Crystal & Symmetry & System & Method & Result \\
\hline
CuIr$_2$Al$_4$ & P4/mmm & - & PET-OMat-S (machine-learned potential) & elastic tensor component C$_{44}$ 90.87 GPa; ω$_{max}$(Γ) of the simulation cell 422.8 cm-1; Poisson's ratio (Hill) 0.309; longitudinal wave velocity of the polycrystalline aggregate 5.117 km s⁻¹; polycrystalline transverse sound velocity 2.692 km s⁻¹; Debye temperature (elastic) 361.5 K \\
SrLa$_2$S$_2$F$_4$ & I4/mmm & (100) surface, 4.0 Å thick film & hybrid DFT (HSE06) & surface formation energy 0.47 J/m² \\